1T-hafnium(IV) selenide [No. 164], temperature: 300, doping: 20
functional: r²SCAN with spin-orbit coupling
conductivity mass with 10²⁰ electrons per cm³ at 300 K: 0.54 mₑ
peak power factor with electrons at 300 K for 10 fs: 25.2 μW/(cm K²)
peak power factor with electrons at 300 K for 10 fs along the best axis: 37.8 μW/(cm K²)
conductivity mass with 10²⁰ holes per cm³ at 300 K: 0.49 mₑ
peak power factor with holes at 300 K for 10 fs: 8.4 μW/(cm K²)
peak power factor with holes at 300 K for 10 fs along the best axis: 8.5 μW/(cm K²)